ligand-exchange pathway from TiF4 + Zn(C2H5)2 to Ti(C2H5)F3 + Zn(C2H5)F in the gas phase
functional: PBE0-D3(BJ)//ωB97X-D3(BJ)
remark: not checked against measurements; the saddle lies below the separated products
Δ‡H at 298 K (singlet PES, referenced to separated reactants): 18.1 kJ mol⁻¹

gas-phase oxidative addition Ru(tmm)(CO)2 + HI → RuH(tmm)I(CO)2, tmm: trimethylenemethane
functional: ωB97M-V//ωB97X-D3(BJ)
remark: this method missed its lab check on activation energies; the saddle lies below the product
Δ‡H at 298 K (singlet PES, referenced to separated reactants): -52.9 kJ mol⁻¹

gas-phase reaction TaEt5 → TaHEt4 + C2H4
functional: CCSD(T)//ωB97M-V
remark: not checked against measurements; the saddle lies below the separated products
enthalpy of activation at 298 K (one step): 95.9 kJ mol⁻¹

the gas-phase reaction Mo(CO)5 + Si(NH2)(OSiH3)3 → MoH(NHSi(OSiH3)3)(CO)5, second reactant: a molecular model of an amino group on oxide; surface modeled: silicon oxynitride
functional: PBE0-D3(BJ)//ωB97X-D3(BJ)
remark: not checked against measurements
Δ‡H at 298 K (singlet PES, referenced to separated reactants): 81.2 kJ mol⁻¹